Formula & Symmetry & Case & Functional & Remark & Result \\
\hline
ordered ZnS$_{0.75}$Te$_{0.125}$Se$_{0.125}$ & No. 6 & - & MACE-MPA-0 (machine-learned potential) & - & enthalpy of formation -0.74 eV/atom \\
Cu$_{4}$PdSb & No. 216 & - & MACE-MPA-0 (machine-learned potential) & - & softest optical mode frequency at q = 0 (negative if unstable) 53.43 1/cm \\
BaKSb & No. 129 & - & DFT (PBEsol) & without LO-TO splitting & top zone-centre optical mode 118 1/cm \\
IrMn$_{3}$Rh$_{2}$Sn$_{3}$Ti$_{3}$ & No. 44 & - & HSE06 hybrid DFT & doubtful & CBM effective mass 2.06 m₀ \\
ordered KLiTe$_{0.25}$Se$_{0.75}$ & No. 6 & - & DFT (PBEsol) & - & bulk modulus K 23 GPa \\
AlNaS$_{2}$ & No. 160 & - & DFT (PBEsol) & - & CBM effective mass 0.45 m₀ \\
BCuHgS$_{4}$Zn & No. 82 & - & HSEsol & - & CBM effective mass 0.22 m₀ \\
C$_{3}$GeSi$_{3}$Sn$_{5}$ & No. 8 & - & HSE06 hybrid DFT & - & calculated energy gap 0.00 eV \\
ordered CaCuP$_{0.5}$As$_{0.5}$ & No. 187 & under uniaxial strain of -1.6% in the [1$\bar{1}$00] direction & HSE06 hybrid DFT & doubtful & calculated energy gap 0.46 eV \\
Ga$_{2}$Ge$_{2}$Mg & No. 139 & - & r2SCAN meta-GGA & - & DOS within ~0.2 eV of E$_{F}$ 0.318 states/eV per atom \\
ZrV4W & F-43m & - & PET-OMat-S (machine-learned potential) & - & Voigt–Reuss–Hill shear modulus 28.09 GPa; Hill Young's modulus E$_{H}$ 79.67 GPa; elastic tensor component C$_{11}$ 200.7 GPa; elastic tensor component C$_{12}$ 143.5 GPa; elastic tensor component C$_{44}$ 27.74 GPa; Poisson's ratio (Voigt–Reuss–Hill average) 0.418 \\
Al$_{3}$CoTa$_{2}$ & No. 166 & under uniaxial strain of +1% in the [11$\bar{2}$0] direction & SevenNet-l3i5 (machine-learned potential) & - & cell volume per atom 14.8 Å³/atom \\
BaSe$_{3}$ & No. 127 & - & r2SCAN+D3(BJ)-ATM+SOC & doubtful: it includes the strain energy of another functional's geometry & enthalpy of formation -1.17 eV/atom \\
AgMg2BO4 & I-42m & - & PET-OMat-S (machine-learned potential) & - & elastic tensor component C$_{44}$ 67.53 GPa; Poisson's ratio (Voigt–Reuss–Hill average) 0.326; speed of sound (longitudinal, polycrystalline) 6.739 km s⁻¹; polycrystalline transverse sound velocity 3.423 km s⁻¹; Debye temperature (elastic) 516.6 K \\
VCrNi10 & C2/m & - & DFT (PBEsol) & - & enthalpy of formation -0.09 eV/atom \\
Cu3SbSe4 & I-42m & - & DFT (PBEsol) & - & DOS within ~0.2 eV of E$_{F}$ 0.331 states/eV per atom \\